compound & functional & remark & hopping rate per path in the easiest direction at 25 °C [s⁻¹] & hopping rate per path in the easiest direction at 100 °C [s⁻¹] & hopping rate per path in the easiest direction at 250 °C [s⁻¹] & hopping rate per path in the easiest direction at 400 °C [s⁻¹] \\
\hline
one Fe atom adsorbed on bare NiSi(010) (Pnma, b < a and b < c) & transition-state theory on RPBE with r²SCAN+rVV10's prefactor & the same calculation in r2SCAN+rVV10 missed its lab check on barriers; probably depends on the cell's size; functionals disagree on its spin; the thin slab distorts; the surface is metastable, as it has a lower form & 1.2e-05 & 0.043 & 490 & 87000 \\